Computed values

* ScMoB₄ [Cmmm]: r2SCAN density 5.16 g/cm³, energy above competing phases 131 meV/atom, cohesive energy 6.38 eV/atom, states at Fermi level 0.06 per eV per atom
* LuCdAl [P63mc], no spin: r2SCAN density 8.02 g/cm³, cohesive energy 3.37 eV/atom, states at Fermi level 0.21 per eV per atom
* TlAu₂(CN)₃ [Cm]: r2SCAN density 6.32 g/cm³, cohesive energy 4.81 eV/atom
* Pb2PdTeO6 [R-3]: r2SCAN density 9.05 g/cm³, energy above competing phases 122 meV/atom, cohesive energy 3.91 eV/atom
* Cs₃Pd₆S₈ [Amm2]: r2SCAN density 4.46 g/cm³, energy above competing phases 47 meV/atom, cohesive energy 3.71 eV/atom, states at Fermi level 0.67 per eV per atom
* LiCu3VTe4 [P-43m]: r2SCAN density 5.63 g/cm³, energy above competing phases 81 meV/atom, cohesive energy 3.37 eV/atom, states at Fermi level 0.28 per eV per atom
* BF₃ (boron trifluoride) [P3₁21]: r2SCAN+D4 density 2.20 g/cm³ [measured: BF3 (phase not stated): density = 1.87 g/cm³ (143 K, solid, relative density)]
* MgPdO3 [R-3]: r2SCAN density 5.64 g/cm³, energy above competing phases 17 meV/atom, cohesive energy 4.37 eV/atom
* BaHI (barium hydride iodide) [P4/nmm]: r2SCAN+rVV10 density 5.16 g/cm³, energy above competing phases -51 meV/atom, cohesive energy 3.47 eV/atom [measured: density = 4.8 g/cm³ (PbClF type, 298 K)]
* Na₃In(PO₄)₂ [C2/m]: r2SCAN density 3.74 g/cm³, energy above competing phases -14 meV/atom, cohesive energy 4.89 eV/atom
* RhO₃ (rhodium trioxide) [R-3c]: r2SCAN density 6.13 g/cm³, energy above competing phases 394 meV/atom, cohesive energy 3.82 eV/atom, states at Fermi level 0.40 per eV per atom
* ZrTiOs2 [Fm-3m]: r2SCAN density 13.39 g/cm³, energy above competing phases 64 meV/atom, cohesive energy 7.31 eV/atom, states at Fermi level 0.15 per eV per atom
* PbYMn₂O₆ [Pmc2₁]: r2SCAN density 7.40 g/cm³, energy above competing phases 72 meV/atom, cohesive energy 5.41 eV/atom, states at Fermi level 0.15 per eV per atom
* LiMgAlAs2 [P-4m2]: r2SCAN+rVV10 density 3.35 g/cm³, energy above competing phases 127 meV/atom, cohesive energy 3.31 eV/atom
* TiVN₂ [P4/mmm]: r2SCAN density 5.67 g/cm³, cohesive energy 6.36 eV/atom, states at Fermi level 0.34 per eV per atom
* La2CoCuI [P-6m2]: r2SCAN density 6.51 g/cm³, energy above competing phases 45 meV/atom, cohesive energy 4.15 eV/atom, states at Fermi level 0.45 per eV per atom
* LiAlTe2 [P3m1]: r2SCAN density 4.00 g/cm³, energy above competing phases 117 meV/atom, cohesive energy 3.17 eV/atom
* InVO4 [Cmcm]: r2SCAN density 4.69 g/cm³, energy above competing phases -44 meV/atom, cohesive energy 5.33 eV/atom [measured: InVO4 (phase not stated): density = 4.61 g/cm³ (crystalline phase)]
* MgFeVO₄ [Imma]: r2SCAN+U density 4.41 g/cm³
* ZrMnSiH [P4/nmm]: PBE density 5.97 g/cm³, energy above competing phases -9 meV/atom, cohesive energy 4.84 eV/atom, states at Fermi level 0.34 per eV per atom
* MgSc₃B₂O₄ [R3m]: PBE density 3.43 g/cm³, energy above competing phases 195 meV/atom, cohesive energy 6.25 eV/atom, states at Fermi level 0.14 per eV per atom
* K₂ReF₆ (potassium hexafluororhenate(IV)) [P-3m1]: r2SCAN density 4.68 g/cm³, energy above competing phases -51 meV/atom, cohesive energy 4.39 eV/atom
* Cs₃As₇ [P2₁/m]: PBEsol density 4.06 g/cm³
* Ti₃Pb [P6₃/mmc], ISPIN = 1: r2SCAN density 7.91 g/cm³, cohesive energy 4.33 eV/atom, states at Fermi level 1.10 per eV per atom
* ScIrSi [Pnma]: PBE density 9.12 g/cm³, energy above competing phases -105 meV/atom, cohesive energy 6.48 eV/atom, states at Fermi level 0.31 per eV per atom
* KPaF₆ (potassium hexafluoroprotactinate(V)) [Cmme]: r2SCAN density 4.75 g/cm³, energy above competing phases -35 meV/atom, cohesive energy 5.46 eV/atom
* elpasolite-type (NH₄)₂NaFeF₆: r2SCAN density 2.46 g/cm³, cohesive energy 3.74 eV/atom
* MnAs2O7 [R-3]: r2SCAN+U density 3.88 g/cm³, energy above competing phases 9 meV/atom
* Ce₄Ni₁₅Al₅ [Cmmm]: r2SCAN density 7.62 g/cm³, energy above competing phases 21 meV/atom, cohesive energy 4.79 eV/atom, states at Fermi level 1.00 per eV per atom
* LiLuSi₂O₆ [C2/c]: r2SCAN density 4.72 g/cm³, energy above competing phases 23 meV/atom, cohesive energy 6.40 eV/atom
* hexagonal Bi₂Ge₂Te₅ [P-3m1]: r2SCAN+rVV10 density 7.14 g/cm³, cohesive energy 3.01 eV/atom [measured: density = 7.28 g/cm³ (trigonal, 87 K, from X-ray cell)]
* LiBaBi [P-62m]: r2SCAN+rVV10 density 5.85 g/cm³, energy above competing phases 53 meV/atom, cohesive energy 3.11 eV/atom